DFT results

When Fe7Co in C2/m, #12 (+1.5% uniaxial deformation along [001]) is calculated with GGA-PBE, the lattice constant a is 4.909 angstrom, the unit-cell parameter b is 16.03 angstrom, the cell length c is 2.499 angstrom, the crystal density is 8.077 g/cm3, the mean NN distance is 2.450 angstrom and the shortest Co–neighbor distance in the first coordination shell is 2.451 angstrom.

We ran GGA-PBEsol on Fe3Sn in Fm-3m (spins ferromagnetic) and found that its lattice constant a is 5.928 angstrom, its crystal density is 9.126 g/cm3 and its mean NN distance is 2.567 angstrom.

When Pb2ZrTiS6 in Amm2, #38 is calculated with HSE, the computed minimum direct band gap is 1.754 eV.

We ran GGA-PBEsol on Rb2PtCl4 in P4/mmm, #123 and found that its formation energy is -1.40 eV/atom.

We ran CHGNet 0.3.0+D3(BJ) (machine-learned potential) on W2MoS6 in Cm, #8 (+1.2% (001) biaxial strain) and found that its E(ε) − E(0) is 1.413 meV/atom and its direction-averaged in-plane stress σip (positive for tension) is 1.090 GPa.

When Ba2LaVO6 in C2/m, #12 is calculated with WC, the hole eff. mass (directional harmonic avg.) is 1.718 m₀.

We ran AM05 on Ca3BiVO7 in I4mm and found that its computed band gap is 0.00 eV.

When VTaO4 in P-4m2, #115 (pressure: 4.5 GPa) is calculated with HSE, the net magnetic moment μ is 0.33 Bohr magnetons per atom.